DFT results

formula & space group & case & functional & remark & result \\
\hline
TiNiSi2 & - & thin film exposing the (100) face, around 8 Å in thickness, indices relative to the ordered structure's axes, outermost Ti exchanged for Ta & DFT (LDA) & - & density of states within about 0.2 eV of the Fermi level 0.505 states/eV per atom \\
AuFeSe2 (11-20) & No. 160 & 6.2 Å slab & DFT-PBE & doubtful: the cells may differ in a second way, such as a distortion that only some of them made, so their differences needn't come from the stated change & density of states within about 0.2 eV of the Fermi level 0.664 states/eV per atom; spin polarisation near the Fermi level 61.71 %; largest spin moment on one atom 2.786 μB \\
BiRuO3 (11-20) & No. 161 & 5.8 Å slab & RPBE & - & density of states within about 0.2 eV of the Fermi level 0.657 states/eV per atom \\
ScNbGa2 (110) & No. 123 & 8.2 Å slab & PW91 & - & density of states within about 0.2 eV of the Fermi level 0.755 states/eV per atom \\
CuAu-type NaBi (101) & - & 8.5 Å slab & r2SCAN+rVV10 & - & density of states within about 0.2 eV of the Fermi level 0.356 states/eV per atom \\
LiZrNbCu & No. 25 & - & DFT (LDA) & - & density of states within about 0.2 eV of the Fermi level 0.824 states/eV per atom \\
AlVSe4 & No. 10 & ultrathin sheet, 1-layer & optB86b-vdW & doubtful & density of states within about 0.2 eV of the Fermi level 0.393 states/eV per atom \\
W3Ge2Si4 (010) & No. 12 & 4.6 Å slab & SCAN & - & density of states within about 0.2 eV of the Fermi level 0.529 states/eV per atom \\
SnP3 & R-3m & - & PBE+D3 & - & density of states within about 0.2 eV of the Fermi level 0.228 states/eV per atom \\
CoFe (100) & No. 65 & 8.3 Å slab & WC & - & density of states within about 0.2 eV of the Fermi level 1.043 states/eV per atom; spin polarisation near the Fermi level -72.30 %; largest spin moment on one atom 2.785 μB \\
Al3Co (111) & No. 221 & 8.6 Å slab & DFT (LDA) & - & density of states within about 0.2 eV of the Fermi level 0.544 states/eV per atom \\
delta-dinickel silicide (100) & - & 5.0 Å slab & DFT-PBE & - & density of states within about 0.2 eV of the Fermi level 0.732 states/eV per atom \\